We ran r²SCAN on Y on Ta's site in amorphous Ta40W35Si25 (mean over sites) (remark: a learned potential made the glass) and found that its Bader charge of Y is 1.36 e, its atomic volume of Y from Bader analysis is 13.0 Å³, its magnetic moment of Y is 0 μ_B and its d_min(Y–X), X = any neighbouring atom is 2.66 Å.
We ran PBE0-D3(BJ) on r2SCAN+rVV10 geometries on the reaction Te-O + NH3 → Te-NH2 + H-O of one molecule with one Te-O bond in vitreous TeO2 (for one representative 2.03 Å Te–O bond, attacked Te coordinated by 4 O, leaving O by 2 Te, Te–O–Te angle 123°) (remark: a learned potential made the glass; the attacked bond doesn't fully break; the search may have missed a lower form) and found that its computed Γ-point band gap of the product supercell is 4.40 eV.
We ran HSE on Si on C's site next to interstitial O in 4H-SiC in P63mc (on the quasi-cubic site of C, net spin 0 μB at charge +2 and 1 μB at charge +1, in a metastable form at charge +2) (remark: one charge is never the lowest (negative U); the carrier changes its orbital on the way; such barriers missed their lab check, and real ones can be far lower) and found that its activation barrier for capture of an electron at charge +2, Marcus model is 0.05 eV, its classical hole-capture energy barrier from the crossing of the configuration-coordinate curves, initial charge +1 is 0.01 eV and its nonradiative hole capture barrier in the Marcus approximation, charge state +1 before capture is 0.02 eV.
When the reaction Sn* + 4 F* + THF(g) → Sn vacancy + SnF4(THF)(g) at a top Sn atom (originally bonded to 5 O and 1 F) on SnO2(110) (rutile, fluorinated, F coverage 9.3 nm⁻²) (1.29 nm^2 surface supercell) is calculated with rev-vdW-DF2//r2SCAN+rVV10 (remark: not checked against measurements; sensitive to the slab's thickness), the ΔE_overall per atom removed is 3.71 eV.
When anatase-type TiO2 doped with 1 Ti-site P and 1 O-site N per 16 formula units (most stable configuration found, fully relaxed cell, P1 symmetry, ideal anatase axes with a ≤ b) is calculated with LDA (remark: not checked against measurements; includes local shifts around the defects), the polar displacement parallel to a averaged over titanium sites is 0.031 Å, the site-averaged Ti polar displacement δb is 0.005 Å and the mean Ti polar displacement ⟨uc⟩ is 0.020 Å.
We ran HSE06 on r2SCAN geometries on a Zn atom (bonded to 3 O; to 4 O without the defect; 3.65 Å from the defect) at interstitial H (charge -1; as H on metal; nearest metals Ga at 1.5 Å, Zn at 2.2 Å, Ga at 2.7 Å, Ga at 3.2 Å and Zn at 3.7 Å) in amorphous Ga-Zn mixed oxide with a molar Ga-to-Zn ratio of 2:1 (remark: such values missed their lab check; a learned potential made the glass; usually not the lowest form at this charge) and found that its C_Q(⁶⁷Zn) is 49.9 MHz.
We ran r²SCAN on an In atom (with a share of the trapped electrons; neighbours O at 2.09, 2.18, 2.19 and 2.33 Å; nearest metal Ga at 2.96 Å; 1.95 Å from the defect) at an O vacancy (charge 0; the missing O was bonded to 3 In and 1 Ga; nearest metals Ga at 1.8 Å, In at 2.0 Å, In at 2.0 Å, In at 2.8 Å and In at 3.6 Å) in amorphous In-Ga mixed oxide with a molar In-to-Ga ratio of 1:2 (remark: not checked against measurements; a learned potential made the glass; with the core hole its sign may differ) and found that its initial-state In 1s core-level binding energy shift relative to the In average in the defect-free film is 0.26 eV and its initial-state contribution to the In 1s binding energy shift, referenced to the same atom with no defect present is 0.20 eV.
We ran r2SCAN+rVV10 on the etch step (*O)2Si(OH)2 + H2O(g) + H2O(g) → (*O)Si(OH)3 + *OH + H2O(g) (H2O breaking the Si-O back bond, with a second H2O as the proton's relay; once the site has reacted with 1 H2O) on α-quartz SiO2 (10-10) slab, vicinal silanol coverage 7.6 nm⁻² (supercell cross-section 1.31 nm²) (remark: this method missed its lab check on barriers; a higher saddle may lie on the way) and found that its barrier height ΔE‡ above the adsorbed pre-reaction complex is 1.60 eV, its relative TS energy (separated reactants = 0) is 0.21 eV and its backward activation energy Ea,b (adsorbed products as reference) is 0.58 eV.
We ran rev-vdW-DF2 on an ordered monolayer of the alkyne C8H6 (R-C≡CH → RCC* + ½ H2, R = phenyl) on bare Ni(111) (4.81 molecules per nm², 2 per cell) (remark: not checked against measurements) and found that its SAM formation energy per molecule vs the unfunctionalized surface and gas-phase precursor (negative if exothermic) is -2.14 eV, its reaction energy per unit area relative to the uncoated surface and gas-phase molecules (negative = favorable) is -10.3 eV/nm² and its work function of the bare surface is 5.37 eV.
When a C atom (bonded to H, 2 C and Ru; one of 5 alike) of intact adsorbed RuCp2 on adsorbate-free Ru(0001) (θ = 0.99 nm⁻²) is calculated with r2SCAN on r2SCAN+rVV10 geometries (remark: partly dissociated, with a bond stretched by over 18%), the Bader atomic charge q(C) in the electronic ground state is -0.13 e and the spread of initial-state C 1s binding-energy shifts over like sites (maximum minus minimum) is 0.09 eV.
When the N-Hf pair (N_O–Hf_Ge) in alpha-quartz GeO2 in P3121 (ground-state configuration in each charge state) is calculated with r²SCAN (remark: the pair may not be bound; the supercell may bias an open shell's anisotropy; not checked against measurements), the strain derivative of the formation energy in charge state 0 under tensile biaxial strain in the (001) plane is -69 meV/%, the strain derivative of the defect formation energy for uniaxial stress along [100] (tensile strain positive), charge state 0, minimum over defect orientations is -48 meV/% and the strain derivative of the defect formation energy for uniaxial stress along [100] (tensile strain positive), charge state 0, maximum over defect orientations is 12 meV/%.
When an Al dopant on a Ga site in GaN (q = 0, C3v) is calculated with HSE06 at r2SCAN's lattice, the average distance between the defect Al atom and 4 neighboring N atoms is 1.899 Å.
When *CH3CHCH2 → *CH2CHCH2 + *H on CO*-precovered Ir(211), 7.3 CO* nm⁻² (cell cross-section 1.09 nm^2) is calculated with RPBE//rev-vdW-DF2 (remark: the layer has a lower arrangement that the search missed; the barrier may be too high, as the path starts above the reactants' lowest state; the layer rearranges into a higher form than its reference, and a lower one may exist; any barrier to entering the layer is left out), the TS energy vs. gas-phase reactant is 0.52 eV.
When a gas-phase intermediate on the protolysis route from SiH2INH2 + NH3 to SiH2(NH2)2 + HI (on the singlet surface, old H-N bond retained and new Si-N bond formed, other reacting bonds absent) is calculated with ωB97X-D3(BJ), the r_H–I (bond formed during the reaction) is 2.26 Å and the H-I MBO (bond formed on reaction) is 0.34.
When Zr on Pt's site at the 1/2⟨110⟩ 60° dislocation in Pt in Fm-3m (Burgers vector 1/2⟨110⟩, line along ⟨110⟩, glide plane (111), one defect per 8.3 Å of line) is calculated with RPBE on PBEsol geometries (remark: the same calculation in r2SCAN missed its lab check in other metals), the segregation energy to the dislocation, sign chosen so that positive means attraction is 0.23 eV.
We ran HSE06 on r2SCAN geometries on an O atom (bonded to 2 Ga and 1 Zn; 2.69 Å from the defect) at an O vacancy holding one H (charge -1; as H on metal; the missing O was bonded to 3 Ga; nearest metals Ga at 1.6 Å, Ga at 1.7 Å, Ga at 2.2 Å, Ga at 3.2 Å and Ga at 3.3 Å) in amorphous Ga-Zn mixed oxide with a molar Ga-to-Zn ratio of 5:1 (remark: such values missed their lab check; a learned potential made the glass; metals trap two of the electrons) and found that its C_Q (e²qQ/h) of ¹⁷O is 6.72 MHz.
We ran harmonic transition-state theory on rev-vdW-DF2 on the reaction MoO2(acac)2* → MoO2(CH3C(O)CC(CH3)O)(acac)* + H* on Mo(110) precovered with 5.7 CH3 per nm² (1.75 nm² cell, acac: acetylacetonate) (remark: this method missed its lab check on clean surfaces' barriers; may be too fast, as any rise to the separated fragments isn't counted) and found that its log10(kf/s⁻¹) at 200 °C is 7.9, its log10(kf/s⁻¹) at 300 °C is 8.8, its log10(kf/s⁻¹) at 400 °C is 9.5 and its log10 of the reactive sticking coefficient at 300 °C, neglecting site blocking by the layer is 0.0.
We ran optB88-vdW//rev-vdW-DF2 on the reaction SiH3CH3* → CH3* + SiH3* on Ru/Si-terminated CsCl-type RuSi(110) precovered with 2.1 tmm per nm² (0.97 nm² cell, tmm: trimethylenemethane) (remark: the same calculation in rev-vdW-DF2 missed its lab check on clean surfaces' barriers; it may split as it lands; the surface itself rearranges) and found that its forward barrier Ea,fwd, referenced to the adsorbed reactant is 2.11 eV.
When Hf on Y's site next to a vacancy of O in cubic Y2O3 in Ia-3 (in its lowest form at each charge) is calculated with HSE (remark: not checked against measurements), the relaxation volume in charge state -1 with the Fermi level at the valence band maximum is 0.1 Å³, the relaxation volume (charge state -1, electron reservoir at the CBM) is -4.5 Å³, the biaxial strain coefficient of the defect formation energy ((001) plane, tensile positive), lowest value over all orientations, charge state -1, Fermi energy at the valence-band edge is -8 meV/%, the (dE_f/dε_∥)_max over orientations, (001) biaxial strain, tension positive, q = -1, EF = E_VBM is 7 meV/%, the dE_f/dε for uniaxial stress ∥ [110] (ε > 0 in tension, q = -1, EF = E_VBM, min. over orientations) is -32 meV/% and the upper limit over orientations of the formation energy vs. tensile strain slope, uniaxial stress along [110], charge -1, Fermi energy at the valence band edge is 38 meV/%.
We ran r²SCAN on Co on Si's site in Si2N2O in Cmc21 (net spin 4 μB at charge -1 and 3 μB at charge -2) (remark: such energies were too low in their lab check) and found that its vertical PL energy, conduction band electron captured by the defect at q = -1 is 1.76 eV, its vertical photoionization energy for electron emission from charge state -2 is 3.13 eV, its photon energy of vertical emission on hole capture at charge -2, if radiative is 2.50 eV and its E_abs for hole photoemission to the valence band from q = -1 (vertical) is 3.87 eV.
When tetragonal (P42/nmc) HfO2 with Ti on 12.5% of the cation sites (clamped to the polar phase's (111) plane at -2% biaxial strain, in its own lowest orientation, one quasi-random Hf28Ti4O64 cell) is calculated with r2SCAN+rVV10 (remark: not checked against measurements; the tetragonal cell is distorted, and is tetragonal only on average), the shortest pseudocubic lattice parameter is 5.023 Å, the middle pseudocubic lattice parameter is 5.032 Å and the pseudocubic long-axis length is 5.196 Å.
We ran r2SCAN+rVV10 on SiMe3(NMe2) adsorbed on bare NiO(100) (coverage 0.73 × 10¹⁴ cm⁻², molecular state) (remark: no Hubbard U) and found that its shortest bond from adsorbate N to surface Ni is 2.20 Å, its maximum change in Si–N bond length upon adsorption is 0.061 Å and its maximum change in C–N bond length upon adsorption is 0.027 Å.
We ran PBEsol on HSE06 geometries on the H-In pair (H_i–In_Hf) in monoclinic HfO2 (charge +1, spin 1/2, about C1 symmetry, nucleus: Hf with 7 O at 2.07 to 2.20 Å, 2.07 Å from the atom with the most spin) and found that its Voronoi spin population of the atom is -0.012 electrons.
We ran r2SCAN+rVV10 on Sn 2-atom cluster on dimerized Si(100)-(2×1) carrying a single H on every dimer atom (energetically best arrangement flat on the substrate) (remark: the flat form isn't level) and found that its minimum Sn-Sn interatomic distance in the cluster is 2.74 Å, its closest contact with a surface H atom is 1.92 Å, its Q_Bader of the cluster is 0.40 e, its net Hirshfeld spin moment of the cluster is 0.0 μ_B and its metal–support adhesion energy of the whole cluster, with the free cluster held in its adsorbed shape (positive if bound) is 1.29 eV.